Calculated properties

Sc₄ZrRu₅ in P4/mmm, (110) face, t_film = 6.8 Å
functional: DFT-r2SCAN
near-Fermi-level density of states (DOS, window half-width ≈ 0.2 eV): 1.050 states/eV per atom

scandium nickel borocarbide in I4/mmm
functional: DFT-HSE06
near-Fermi-level density of states (DOS, window half-width ≈ 0.2 eV): 0.432 states/eV per atom

BaAg, (010)-oriented slab, around 10 Å in thickness
functional: DFT-r2SCAN
near-Fermi-level density of states (DOS, window half-width ≈ 0.2 eV): 0.677 states/eV per atom

LaIrRhSnP in P4/nmm, (100) surface, 8.2 Å film
functional: DFT-HSE06
near-Fermi-level density of states (DOS, window half-width ≈ 0.2 eV): 0.443 states/eV per atom

Cu₂ZnAl₂ in Pmmn
functional: DFT-PBEsol
near-Fermi-level density of states (DOS, window half-width ≈ 0.2 eV): 0.231 states/eV per atom
arithmetic mean of the Voigt and Reuss shear moduli: 52.34 GPa
Hill-averaged Young's modulus: 136.1 GPa
ν_H: 0.300
longitudinal acoustic velocity (polycrystalline average): 5.656 km/s
transverse elastic wave velocity in the polycrystal: 3.022 km/s

YCo₂Ge₂ in P4/nmm, (100) face, t_film = 4.0 Å
functional: r2SCAN+rVV10
remark: doubtful
near-Fermi-level density of states (DOS, window half-width ≈ 0.2 eV): 0.857 states/eV per atom

HfTi2C3 in I4/mmm, (100) surface, 9.4 Å film
functional: DFT-HSE06
near-Fermi-level density of states (DOS, window half-width ≈ 0.2 eV): 0.232 states/eV per atom

Sc₃Se, (001)-oriented slab, thickness ≈ 8 Å, In substituted for the outermost Sc
functional: mBEEF
near-Fermi-level density of states (DOS, window half-width ≈ 0.2 eV): 0.685 states/eV per atom

Zr₂Nb₂C₃ in C2/m, (001) face, t_film = 10.7 Å
functional: DFT-PBEsol
near-Fermi-level density of states (DOS, window half-width ≈ 0.2 eV): 0.642 states/eV per atom

ordered Hf₀.₂₅Zr₀.₅Ti₀.₂₅N in P6̄m2
functional: r2SCAN+SOC
near-Fermi-level density of states (DOS, window half-width ≈ 0.2 eV): 0.285 states/eV per atom

Au2AgZn in R-3m, (10-10) surface, 8.4 Å film
functional: DFT-PBEsol
remark: doubtful: the cells may differ in a second way, such as a distortion that only some of them made, so their differences needn't come from the stated change
near-Fermi-level density of states (DOS, window half-width ≈ 0.2 eV): 0.276 states/eV per atom

MgZr₃Rh₄ in R3̄m
functional: HSE03
near-Fermi-level density of states (DOS, window half-width ≈ 0.2 eV): 0.675 states/eV per atom